Within SG4, InGa2As3 in I-4m2 (remark: doubtful: the gap is so narrow that the bands may be crossed or inverted) is found to have a theoretical direct band gap of 0.062 eV.
CdMg2O3 in Pmmm (on the lattice of Mg2ZnO3) was studied in HSE06, where its theoretical direct band gap equals 4.063 eV.
chalcopyrite SnZnN2 (+2% uniaxial strain along [001]) was studied in HSE06, where its theoretical direct band gap equals 1.118 eV.
Within HSE06+D3, SrI2 in R-3m is found to have a theoretical direct band gap of 4.978 eV.
Within HSE06, ilmenite-type MnCoO3 is found to have a theoretical direct band gap of 2.522 eV and a highest spin moment of any atom of 2.702 μB.
In3Ba3Ge2SbO14 in P321 was studied in DD-r2SCANH+SOC, where its theoretical direct band gap equals 5.809 eV.
Within GGA-PBEsol, ZrGaInZnN4 in Pm is found to have a theoretical direct band gap of 0.469 eV.
Within HSE06, BaCaBiF in P4/nmm is found to have a theoretical direct band gap of 1.667 eV.
Within B3LYP, ScAlN2 in P-4m2 (at 3 GPa) is found to have a theoretical direct band gap of 4.725 eV.
SnAg2Br6 in R-3 (at 4 GPa) was studied in HSE06+D3, where its theoretical direct band gap equals 2.468 eV.
Cd2HgZnS4 in Pmm2 was studied in HSE06, where its theoretical direct band gap equals 1.734 eV.
Within r2SCANh, AlCd3ScO6 in R3m (at 4 GPa) is found to have a theoretical direct band gap of 1.959 eV.